| compound | symmetry | system | functional | remark | ¹⁷O isotropic hyperfine coupling constant [MHz] | ¹⁷O dipolar hyperfine coupling T (A∥ = a$_{iso}$ + 2T) [MHz] |
|---|---|---|---|---|---|---|
| alpha-quartz SiO2 | P3221 | Au on Si's site, charge +1, spin 1, about C1 symmetry, nucleus: O with 1 Si at 1.67 Å and 1 Au at 1.89 Å, 1.89 Å from the atom with the most spin, mean of 2 alike | r2SCAN on HSE06 geometries | in a test radical the isotropic part was over 25% off the all-electron value | -16.6 | -26.9 |